When Y₂Ir₃ZnSi₄ (P4̄m2, no. 115) is calculated with DFT-r2SCAN, the width of the hyperbolic region is 0.00 eV and the mean imaginary part of the interband dielectric function from 800 to 2500 nm is 40.
When NbVMo₂ (Pmma, no. 51) is calculated with DFT-r2SCAN, the width of the hyperbolic region is 0.00 eV and the mean imaginary part of the interband dielectric function from 800 to 2500 nm is 44.
We ran DFT-r2SCAN on YScRuIn (P4mm, no. 99) and found that its width of the hyperbolic region is 0.00 eV and its mean imaginary part of the interband dielectric function from 800 to 2500 nm is 24.
When V₃W₄Mo₄ (C2/m, no. 12) is calculated with DFT-r2SCAN, the width of the hyperbolic region is 0.00 eV and the mean imaginary part of the interband dielectric function from 800 to 2500 nm is 46.
When CuAuZn₃ (P2₁/m, no. 11) is calculated with DFT-r2SCAN, the width of the hyperbolic region is 0.00 eV and the mean imaginary part of the interband dielectric function from 800 to 2500 nm is 41.
When Ag₂Ga₆Al (P6̄m2, no. 187) is calculated with DFT-r2SCAN, the width of the hyperbolic region is 0.00 eV and the mean imaginary part of the interband dielectric function from 800 to 2500 nm is 96.
When Li6Ag5Zn (C2/m) is calculated with DFT-r2SCAN, the width of the hyperbolic region is 0.00 eV and the mean imaginary part of the interband dielectric function from 800 to 2500 nm is 31.
When CaPdAs (P63/mmc) is calculated with DFT-r2SCAN, the width of the hyperbolic region is 0.78 eV and the mean imaginary part of the interband dielectric function from 800 to 2500 nm is 8.8.
When NiPtBi (P3̄m1, no. 164) is calculated with r2SCAN+rVV10, the width of the hyperbolic region is 0.00 eV and the mean imaginary part of the interband dielectric function from 800 to 2500 nm is 51.
When Y₃CuSe₂ (C2/m, no. 12) is calculated with DFT-r2SCAN, the width of the hyperbolic region is 0.00 eV and the mean imaginary part of the interband dielectric function from 800 to 2500 nm is 26.
When Mg₄IrAg₂ (R3̄m, no. 166) is calculated with DFT-r2SCAN, the width of the hyperbolic region is 0.00 eV and the mean imaginary part of the interband dielectric function from 800 to 2500 nm is 28.
When YThAl₆ (P6̄m2, no. 187) is calculated with DFT-r2SCAN, the width of the hyperbolic region is 0.00 eV and the mean imaginary part of the interband dielectric function from 800 to 2500 nm is 51.
We ran DFT-r2SCAN on Ni5B3 (I4/mcm) and found that its width of the hyperbolic region is 0.00 eV and its mean imaginary part of the interband dielectric function from 800 to 2500 nm is 48.
When ErPdAl (Pnma, no. 62) is calculated with DFT-r2SCAN, the width of the hyperbolic region is 0.00 eV and the mean imaginary part of the interband dielectric function from 800 to 2500 nm is 36.
When LaScNi₂ (R3̄m, no. 166) is calculated with DFT-r2SCAN, the width of the hyperbolic region is 0.00 eV and the mean imaginary part of the interband dielectric function from 800 to 2500 nm is 31.
When ordered YAu₂Ga₁.₅Al₀.₅ (P4̄m2, no. 115) is calculated with DFT-r2SCAN, the width of the hyperbolic region is 0.00 eV and the mean imaginary part of the interband dielectric function from 800 to 2500 nm is 25.
We ran DFT-r2SCAN on CaAu2InAl (P4/nmm) and found that its width of the hyperbolic region is 0.00 eV and its mean imaginary part of the interband dielectric function from 800 to 2500 nm is 43.
When SrMgBi2 (I4/mmm) is calculated with r2SCAN+rVV10, the width of the hyperbolic region is 1.29 eV and the mean imaginary part of the interband dielectric function from 800 to 2500 nm is 3.6.
We ran DFT-r2SCAN on Sr₄CuAu₃ (Pmm2, no. 25) and found that its width of the hyperbolic region is 0.00 eV and its mean imaginary part of the interband dielectric function from 800 to 2500 nm is 23.
When Sr₃Y₃ScS₈ (R3̄m, no. 166) is calculated with DFT-r2SCAN, the width of the hyperbolic region is 0.00 eV and the mean imaginary part of the interband dielectric function from 800 to 2500 nm is 1.9.
When BaPdSb2 (Cmcm) is calculated with r2SCAN+rVV10, the width of the hyperbolic region is 0.00 eV and the mean imaginary part of the interband dielectric function from 800 to 2500 nm is 25.
We ran DFT-r2SCAN on Sr₂Pt₆BSb (R3̄m, no. 166) and found that its width of the hyperbolic region is 0.00 eV and its mean imaginary part of the interband dielectric function from 800 to 2500 nm is 42.
When AgZn₄Ga₄ (I4/mmm, no. 139) is calculated with DFT-r2SCAN, the width of the hyperbolic region is 0.00 eV and the mean imaginary part of the interband dielectric function from 800 to 2500 nm is 60.
When Zr₃SnN₂ (P6₃/mmc, no. 194) is calculated with DFT-r2SCAN, the width of the hyperbolic region is 0.00 eV and the mean imaginary part of the interband dielectric function from 800 to 2500 nm is 40.
When Zr₂ZnAl (I4/mmm, no. 139) is calculated with DFT-r2SCAN, the width of the hyperbolic region is 0.00 eV and the mean imaginary part of the interband dielectric function from 800 to 2500 nm is 34.
We ran DFT-r2SCAN on Cu₄ZnGe (Cmcm, no. 63) and found that its width of the hyperbolic region is 0.00 eV and its mean imaginary part of the interband dielectric function from 800 to 2500 nm is 48.
When DyCu₂Ge₂ (I4/mmm, no. 139) is calculated with DFT-r2SCAN, the width of the hyperbolic region is 0.00 eV and the mean imaginary part of the interband dielectric function from 800 to 2500 nm is 26.
We ran DFT-r2SCAN on MgPdGa6 (C2/m) and found that its width of the hyperbolic region is 0.00 eV and its mean imaginary part of the interband dielectric function from 800 to 2500 nm is 73.
When Sr₂LaPd₉ (P6₃/mmc, no. 194) is calculated with DFT-r2SCAN, the width of the hyperbolic region is 0.00 eV and the mean imaginary part of the interband dielectric function from 800 to 2500 nm is 32.
We ran DFT-r2SCAN on Y₅ScAl₆ (Immm, no. 71) and found that its width of the hyperbolic region is 0.00 eV and its mean imaginary part of the interband dielectric function from 800 to 2500 nm is 22.
When Cu₅AuGe (Cmmm, no. 65) is calculated with DFT-r2SCAN, the width of the hyperbolic region is 0.00 eV and the mean imaginary part of the interband dielectric function from 800 to 2500 nm is 38.
When MgNi₄B₄ (P4₂/n, no. 86) is calculated with DFT-r2SCAN, the width of the hyperbolic region is 0.00 eV and the mean imaginary part of the interband dielectric function from 800 to 2500 nm is 37.